First-principles data

oxygen vacancy (V_O) close to the interface of SnO(001) with amorphous Al2O3, 4.9 Å into the amorphous Al2O3 from interface 2, at a site bonded to 3 Al by HSE06+D3(BJ) (remark: one site in one model; this method missed its lab check) => isotropic Al-27 hyperfine coupling of the atom with the most spin (charge state +1) 604.2 MHz
O vacancy close to the o-Hf0.5Zr0.5O2(100)/a-Al2O3 heterointerface, 1.3 Å into the amorphous Al2O3 from interface 1, at a site bonded to 3 Al by DFT-HSE06 (remark: one site in one model; this method missed its lab check) => isotropic Al-27 hyperfine coupling of the atom with the most spin (charge state +1) 892.2 MHz